We ran HSE06 on the (001) surface of Pt6Ni5P (space group Immm) (17.2 Å film) and found that its net spin moment is 0.64 Bohr magnetons per atom.
When a neutral Cd vacancy (next to 3 S and 1 Te) in Cd2STe (space group Pmn21) (32-atom cell, from the pure elements) is calculated with PET-MAD-S 1.6+D3(BJ) (machine-learned potential), the defect formation energy is 3.05 eV.
We ran r²SCAN on neutral Y on the Mg site in MgY2O4 (space group Imma) (28 atoms/cell) and found that its average outward movement of the atoms coordinating the defect site is 0.077 angstrom and its displacement d_max of the most displaced host atom is 0.150 angstrom.
When a (001) film of Ca8Mg2Rh (about 13 Å thick, orientation given in the ordered crystal's axes, with lithium in place of the outermost calcium) is calculated with PBEsol, the density of states within about 0.2 eV of the Fermi energy is 0.861 states/eV per atom.
We ran r²SCAN on TiRh2 (space group Pnma) and found that its cell volume per atom is 14.2 Å³ per atom.
When neutral In on the Ga site in InGaBP3 (space group Imm2) (30 atoms/cell) is calculated with PBEsol, the theoretical largest eigenvalue gap in the neighborhood of the Fermi level is 0.203 eV and the theoretical E_gap (HOMO-LUMO) is 0.203 eV.
When neutral Zn on the Au site (8-fold site) in SrAu4Zn6 (space group P-6m2) (33-site supercell, all Δμ = 0 relative to the elemental phases) is calculated with PBEsol, the defect formation energy is 0.59 eV.
We ran MS-PBEl on the (100) facet of YScSb (space group P4/nmm) (film thickness 4.3 Å) and found that its vacuum work function is 3.30 eV.
When a Cl-on-Te substitution (next to 3 Hg and 1 Mg) in MgHg2STe2 (space group Cm) (1/12 substitution) is calculated with r²SCAN, the cell parameter a is 14.70 angstrom, the length of lattice vector b is 4.520 angstrom, the cell parameter along the c axis is 6.269 angstrom, the mean distance between the dopant and its 4 nearest neighbours is 3.059 angstrom and the change in average atomic volume is 0.558 %.
When Be substituting for Mg in MgHg2Te3 (space group Imm2) (1 in 5) is calculated with HSEsol, the theoretical largest eigenvalue gap in the neighborhood of the Fermi level is 0.913 eV and the theoretical E_gap (HOMO-LUMO) is 0.913 eV.
We ran LDA on MnIr11Sn12 (space group P-31m) and found that its density of states within about 0.4 eV of the Fermi energy is 0.506 states/eV per atom, its degree of spin polarisation around EF is -12.88 % and its max. atomic spin moment ms is 3.217 Bohr magnetons.
We ran r2SCAN+SOC on the (100) facet of BaAl2S4 (space group P4/nbm) (film thickness 3.8 Å) and found that its valence band maximum below the vacuum level is 6.07 eV.
When the (110) facet of HfZr2Zn3 (space group P4/mmm) (film thickness 7.0 Å) is calculated with HSE06, the theoretical bandgap is 0.00 eV.
We ran AM05 on Ge5Sb3 (space group Pm-3m) and found that its enthalpy of formation is 0.16 eV atom⁻¹.
We ran BEEF-vdW on neutral Sn on the Ag site (site 4 of 6) in Ag15InSn4 (space group P4/mmm) (40 atoms/cell) (remark: doubtful) and found that its density of states within about 0.4 eV of the Fermi energy is 0.344 states/eV per atom.
We ran PBEsol on FeRhPdZn (space group F-43m) and found that its C12 is 196.5 GPa, its C44 is 108.9 GPa, its max. atomic spin moment ms is 3.208 Bohr magnetons and its Hill-averaged Poisson ratio is 0.416.
We ran HSE06 on Sc substituting for Zr in ZrPt5Sb (space group P4/mmm) (1 in 4) and found that its density of states within about 0.4 eV of the Fermi energy is 0.323 states/eV per atom.
We ran PET-OMat-S (machine-learned potential) on a neutral Zr vacancy defect in Hf4ZrC2N3 (space group I4mm) (50-site supercell, all Δμ = 0 relative to the elemental phases) and found that its defect formation energy is 5.94 eV.
When the (10-10) facet of Mg4Rh2Ag3 (space group P-3m1) (film thickness 11.5 Å) is calculated with PBEsol, the vacuum work function is 4.08 eV.
We ran PBEsol on the (11-20) facet of YbPt2B (space group P6_222) (film thickness 8.9 Å) and found that its density of states within about 0.2 eV of the Fermi energy is 4.403 states/eV per atom.
We ran r2SCAN+rVV10 on ZrFeCo4 (space group F-43m) and found that its density of states within about 0.4 eV of the Fermi energy is 0.914 states/eV per atom, its degree of spin polarisation around EF is -56.96 % and its max. atomic spin moment ms is 3.097 Bohr magnetons.
When a sheet of HfTa2Se6 (space group C2/m) (1 layer) is calculated with optB88-vdW, the theoretical bandgap is 0.00 eV.
We ran PBEsol+SOC on Mg substituting for Pt in VPt3 (space group Pm-3m) (4.17% Mg) (remark: doubtful: the k-mesh, or the interpolation on it, may be too coarse) and found that its total spin moment per cell is 11.6 Bohr magnetons.
When a neutral Ta vacancy in TaFeB4 (space group P6/mmm) (24-atom cell) is calculated with HSE06, the density of states within about 0.4 eV of the Fermi energy is 0.229 states/eV per atom.